Calculations on the Ti-Ta-Pt compound Ti2TaPt3 in Imma with r2SCAN yield a plasma frequency of 5.12 eV, a r.m.s. Fermi speed of 5.04 ×10⁵ m/s, a resistivity–mean free path product (ρλ) of 10.3 ×10⁻¹⁶ Ω m², a lowest Drude plasma frequency of 4.37 eV, a maximum plasma frequency of 6.01 eV and an electrical resistivity times electron mean free path (ρ·λ) for transport along the best axis of 8.05 ×10⁻¹⁶ Ω m².
With r2SCAN, we obtain for the Ni-Au compound NiAu in P4/nmm a plasma frequency of 4.78 eV, a r.m.s. Fermi speed of 4.37 ×10⁵ m/s, a resistivity–mean free path product (ρλ) of 11.7 ×10⁻¹⁶ Ω m², a lowest Drude plasma frequency of 4.74 eV, a maximum plasma frequency of 4.85 eV and an electrical resistivity times electron mean free path (ρ·λ) for transport along the best axis of 10.8 ×10⁻¹⁶ Ω m².
Calculations on Rb4Ag3Cl10 (rubidium silver chloride) in I4/mmm with r²SCAN+rVV10 yield a plasma frequency of 2.45 eV, a r.m.s. Fermi speed of 4.92 ×10⁵ m/s, a resistivity–mean free path product (ρλ) of 45.5 ×10⁻¹⁶ Ω m², a lowest Drude plasma frequency of 0.27 eV, a maximum plasma frequency of 3.00 eV and an electrical resistivity times electron mean free path (ρ·λ) for transport along the best axis of 30.6 ×10⁻¹⁶ Ω m².
Calculations on Cu2MnAlSe4 in I-4 with r2SCAN yield a plasma frequency of 2.09 eV, a r.m.s. Fermi speed of 2.88 ×10⁵ m/s, a resistivity–mean free path product (ρλ) of 37.6 ×10⁻¹⁶ Ω m², a lowest Drude plasma frequency of 2.08 eV, a maximum plasma frequency of 2.10 eV and an electrical resistivity times electron mean free path (ρ·λ) for transport along the best axis of 35.8 ×10⁻¹⁶ Ω m².
With r2SCAN, we obtain for VFe3As4 (vanadium iron arsenide) in Pm a plasma frequency of 0.98 eV, a r.m.s. Fermi speed of 2.13 ×10⁵ m/s, a resistivity–mean free path product (ρλ) of 125 ×10⁻¹⁶ Ω m², a lowest Drude plasma frequency of 0.94 eV, a maximum plasma frequency of 1.00 eV and an electrical resistivity times electron mean free path (ρ·λ) for transport along the best axis of 111 ×10⁻¹⁶ Ω m².
With r2SCAN, we obtain for Na4MnPu3S8 in R-3m a plasma frequency of 0.32 eV, a r.m.s. Fermi speed of 0.41 ×10⁵ m/s, a resistivity–mean free path product (ρλ) of 274 ×10⁻¹⁶ Ω m², a lowest Drude plasma frequency of 0.04 eV, a maximum plasma frequency of 0.40 eV and an electrical resistivity times electron mean free path (ρ·λ) for transport along the best axis of 189 ×10⁻¹⁶ Ω m².
Calculations on the Y-Pd-In compound YPd3In2 in Pnma with r2SCAN yield a plasma frequency of 3.80 eV, a r.m.s. Fermi speed of 5.47 ×10⁵ m/s, a resistivity–mean free path product (ρλ) of 20.1 ×10⁻¹⁶ Ω m², a lowest Drude plasma frequency of 2.67 eV, a maximum plasma frequency of 4.90 eV and an electrical resistivity times electron mean free path (ρ·λ) for transport along the best axis of 12.2 ×10⁻¹⁶ Ω m².
With r²SCAN+rVV10, we obtain for K4AgU3S8 (potassium silver uranium sulfide) in R-3m a plasma frequency of 1.28 eV, a r.m.s. Fermi speed of 2.55 ×10⁵ m/s, a resistivity–mean free path product (ρλ) of 78.9 ×10⁻¹⁶ Ω m², a lowest Drude plasma frequency of 0.10 eV, a maximum plasma frequency of 1.57 eV and an electrical resistivity times electron mean free path (ρ·λ) for transport along the best axis of 52.7 ×10⁻¹⁶ Ω m².
Calculations on Ru3IrO8 (ruthenium iridium oxide) in Immm with r2SCAN yield a plasma frequency of 2.55 eV, a r.m.s. Fermi speed of 2.55 ×10⁵ m/s, a resistivity–mean free path product (ρλ) of 21.8 ×10⁻¹⁶ Ω m², a lowest Drude plasma frequency of 2.36 eV, a maximum plasma frequency of 2.70 eV and an electrical resistivity times electron mean free path (ρ·λ) for transport along the best axis of 20.1 ×10⁻¹⁶ Ω m².
Calculations on the Yb-Ni-Al compound YbNiAl2 in Cmcm with r2SCAN yield a plasma frequency of 3.01 eV, a r.m.s. Fermi speed of 2.10 ×10⁵ m/s, a resistivity–mean free path product (ρλ) of 14.7 ×10⁻¹⁶ Ω m², a lowest Drude plasma frequency of 2.65 eV, a maximum plasma frequency of 3.38 eV and an electrical resistivity times electron mean free path (ρ·λ) for transport along the best axis of 11.7 ×10⁻¹⁶ Ω m².
Calculations on As2GeLa4Se in P2/m with r²SCAN+rVV10 yield a plasma frequency of 1.54 eV, a r.m.s. Fermi speed of 4.65 ×10⁵ m/s, a resistivity–mean free path product (ρλ) of 100 ×10⁻¹⁶ Ω m², a lowest Drude plasma frequency of 1.31 eV, a maximum plasma frequency of 1.71 eV and an electrical resistivity times electron mean free path (ρ·λ) for transport along the best axis of 78.2 ×10⁻¹⁶ Ω m².
With r2SCAN, we obtain for GeSiV in P3_212 a plasma frequency of 2.76 eV, a r.m.s. Fermi speed of 3.04 ×10⁵ m/s, a resistivity–mean free path product (ρλ) of 23.3 ×10⁻¹⁶ Ω m², a lowest Drude plasma frequency of 2.46 eV, a maximum plasma frequency of 3.27 eV and an electrical resistivity times electron mean free path (ρ·λ) for transport along the best axis of 19.6 ×10⁻¹⁶ Ω m².